At the harmonic transition-state theory on r2SCAN+rVV10//rev-vdW-DF2 level, the reaction Ru(C6H6)(tmm)* → Ru(CH2C(CH)CH2)(C6H6)* + H* on Ru(0001) precovered with 7.5 CO per nm² (1.59 nm² cell, tmm: trimethylenemethane) (remark: the same calculation in rev-vdW-DF2 missed its lab check on clean surfaces' barriers; may be too fast, as any rise to the separated fragments isn't counted) shows a log10 of the forward rate coefficient in s⁻¹ at 200 °C of 10.1, a log10 of the forward rate coefficient in s⁻¹ at 300 °C of 10.6 and a log10 of the forward rate coefficient in s⁻¹ at 400 °C of 11.0.